Simulation summary

Ba2ZnAsSb (P21/m), (100) surface, 14.9 Å film / HISS (remark: doubtful: it includes the strain energy of another functional's geometry) / surface energy 0.3 J m⁻²
Ti3Ni5 (P4/mmm), (110) slab, 10.8 Å film / PBEsol / surface energy 2.1 J m⁻²
NpRh2Ge2 (I4/mmm) / r2SCAN+SOC / magnetic moment 0.8 Bohr magnetons per atom
Co2GaGe (Fm-3m), (110) slab, 8.1 Å film / r2SCAN / density of states within about 0.2 eV of the Fermi energy 0.493 states/eV per atom / near-EF spin polarization 12.11 % / highest spin moment of any atom 0.644 Bohr magnetons
ScPd14Zn (P4/mmm) / PBEsol / density of states within about 0.4 eV of the Fermi energy 1.073 states/eV per atom / GH 59.09 GPa / Hill-averaged Young's modulus 160.6 GPa / C11 292.0 GPa / C12 113.5 GPa / C13 165.0 GPa
Sc2SnN (P6_3/mmc), (10-10) slab, 14.1 Å film / optB88-vdW / workfunction 3.4 eV
CrPd2O6 (C2/m), two-dimensional structure, 3 layers / r2SCAN+rVV10 / ⟨dNN⟩ 1.958 Å / height difference Δz between the highest and lowest atoms 10.65 Å / mean interlayer spacing ⟨d⟩ 4.331 Å
NaAgAl2Se4 (I-4) / r2SCAN / S-wave velocity of the polycrystalline material 1.814 km s⁻¹ / θD from the mean sound velocity 206.7 K